Calculated properties

Task: estimate the PET-OMAD-S (machine-learned potential) result for Sc5GaP6 in P4/mmm, tetragonal.
Answer: frequency of the lowest Γ-point optical mode (negative values denote imaginary frequencies) 25.69 cm-1

Q: What does MACE-MPA-0 (machine-learned potential) give for ZnAlNSe in R3m, rhombohedral?
A: The VRH shear modulus G is 39.22 GPa, the Hill-averaged Young's modulus is 104.2 GPa, the elastic stiffness constant C11 is 146.1 GPa, the elastic stiffness constant C12 is 67.52 GPa, the elastic stiffness constant C13 is 69.66 GPa and the elastic stiffness constant C33 is 222.7 GPa.

Q: What does PBEsol0 give for RbLiGeF6 in P312?
A: The calculated Eg^dir is 9.444 eV and the median ħω of optical transitions is 19.40 eV.

Task: estimate the TM result for RuPt2AgCu4 in R-3m, rhombohedral.
Answer: net spin moment 0.26 μ_B/atom